DFT results

At the r²SCAN on HSE06 geometries level, the fluorine–silicon complex (F_O–Si_Zr) in baddeleyite (zirconia) (charge 0, spin 1/2, on the O site with 4 Zr at a mean 2.21 Å, about C1 symmetry, nucleus: O with 3 Zr at 2.08 to 2.18 Å, 2.67 Å from the atom with the most spin) (remark: this charge is never the stable one) shows a quadrupole coupling eQVzz/h of ¹⁷O of 0.80 MHz and a net spin on the atom (in its Voronoi cell) of 0.037 electrons.
At the r²SCAN on HSE06 geometries level, Ru on Ti's site in rutile TiO2 (P42/mnm) (charge -1, spin 1/2, about D2h symmetry, nucleus: O with 2 Ti at 1.86 to 1.94 Å and 1 Ru at 2.05 Å, 2.05 Å from the atom with the most spin, mean of 4 alike) shows a quadrupole coupling eQVzz/h of ¹⁷O of -3.42 MHz and a net spin on the atom (in its Voronoi cell) of 0.018 electrons.
According to r²SCAN on HSE06 geometries, N on O's site next to a vacancy of O in MgO (Fm-3m) (charge 0, spin 1/2, about C2v symmetry, nucleus: O with 6 Mg at 2.06 to 2.14 Å, 3.68 Å from the atom with the most spin, mean of 4 alike) has a quadrupole coupling eQVzz/h of ¹⁷O of 0.72 MHz and a net spin on the atom (in its Voronoi cell) of 0.013 electrons.
At the r²SCAN on HSE06 geometries level, the hafnium–sulfur complex (Hf_Si–S_O) in α-quartz silica (P3_221) (charge +1, spin 1/2, about C1 symmetry, nucleus: O with 2 Si at 1.62 Å, 3.25 Å from the atom with the most spin) shows a quadrupole coupling eQVzz/h of ¹⁷O of -5.12 MHz and a net spin on the atom (in its Voronoi cell) of 0.019 electrons.
According to PBEsol on HSE06 geometries, Ti on Hf's site next to interstitial N in monoclinic HfO2 (P21/c) (charge 0, spin 1/2, about C1 symmetry, nucleus: O with 1 Ti at 1.94 Å and 2 Hf at 2.05 to 2.11 Å, 2.94 Å from the atom with the most spin) (remark: this charge is never the stable one; the sign means little, as η is near 1) has a quadrupole coupling eQVzz/h of ¹⁷O of -1.55 MHz.
According to r²SCAN on HSE06 geometries, the aluminum–fluorine complex (Al_Hf–F_O) in HZO (Pc) (polar orthorhombic phase, Hf and Zr in alternate (001) planes, charge +1, spin 1/2, on the O site with 2 Hf and 1 Zr at a mean 2.11 Å, about C1 symmetry, nucleus: O with 2 Hf at 2.01 to 2.20 Å and 1 Zr at 2.16 Å, 2.72 Å from the atom with the most spin) (remark: a lower, rearranged state exists) has a quadrupole coupling eQVzz/h of ¹⁷O of 1.57 MHz and a net spin on the atom (in its Voronoi cell) of 0.042 electrons.
According to r²SCAN on HSE06 geometries, the yttrium–zirconium complex (Y_Al–Zr_Al) in α-alumina (charge 0, spin 1/2, about C3 symmetry, nucleus: O with 4 Al at 1.86 to 1.99 Å, 3.39 Å from the atom with the most spin, mean of 3 alike) has a quadrupole coupling eQVzz/h of ¹⁷O of 2.11 MHz and a net spin on the atom (in its Voronoi cell) of 0.008 electrons.
According to r²SCAN on HSE06 geometries, the silicon–oxygen complex (Si_La–O_i) in A-type lanthanum oxide (charge +2, spin 1/2, about Cs symmetry, nucleus: O with 1 O at 1.32 Å and 5 La at 2.58 to 3.20 Å, 1.32 Å from the atom with the most spin) has a quadrupole coupling eQVzz/h of ¹⁷O of -14.2 MHz and a net spin on the atom (in its Voronoi cell) of 0.340 electrons.
According to DD-PBE0 on HSE06 geometries, the calcium–fluorine complex (Ca_Y–F_O) in C-type yttrium oxide (charge +1, spin 1/2, on the Y site with 6 O at a mean 2.28 Å, about C1 symmetry, nucleus: O with 4 Y at 2.24 to 2.34 Å, 2.84 Å from the atom with the most spin) (remark: the sign means little, as η is near 1) has a quadrupole coupling eQVzz/h of ¹⁷O of -0.95 MHz.
At the r²SCAN on HSE06 geometries level, the aluminum–silicon complex (Al_Si–Si_Hf) in zircon-type hafnium silicate (charge 0, spin 1/2, about C1 symmetry, nucleus: O with 1 Si at 1.78 Å and 1 Al at 1.87 Å, with the most spin) (remark: a lower, rearranged state exists) shows a quadrupole coupling eQVzz/h of ¹⁷O of 9.39 MHz and a net spin on the atom (in its Voronoi cell) of 0.499 electrons.
According to r²SCAN on HSE06 geometries, tungsten substituting for germanium (W_Ge) in tetragonal germanium dioxide (charge +1, spin 1/2, about D2h symmetry, nucleus: O with 2 Ge at 1.89 to 1.94 Å and 1 W at 1.94 Å, 1.94 Å from the atom with the most spin, mean of 4 alike) has a quadrupole coupling eQVzz/h of ¹⁷O of 3.91 MHz and a net spin on the atom (in its Voronoi cell) of 0.032 electrons.
At the r²SCAN on HSE06 geometries level, the lithium–nitrogen complex (Li_Ga–N_O) in beta-gallium oxide (charge +2, spin 1/2, on the Ga site with 4 O at a mean 1.84 Å and the O site with 3 Ga at a mean 1.87 Å, about C1 symmetry, nucleus: O with 1 N at 1.34 Å, 1 Li at 1.88 Å and 1 Ga at 2.15 Å, 1.34 Å from the atom with the most spin) shows a quadrupole coupling eQVzz/h of ¹⁷O of -13.1 MHz and a net spin on the atom (in its Voronoi cell) of 0.188 electrons.
According to r²SCAN on HSE06 geometries, the silver–vacancy complex (Ag_Zn–V_Zn) in zincite (zinc oxide) (charge 0, spin 1/2, about Cs symmetry, nucleus: O with 4 Zn at 1.97 to 1.98 Å, 2.98 Å from the atom with the most spin, mean of 2 alike) has a quadrupole coupling eQVzz/h of ¹⁷O of -0.62 MHz and a net spin on the atom (in its Voronoi cell) of 0.037 electrons.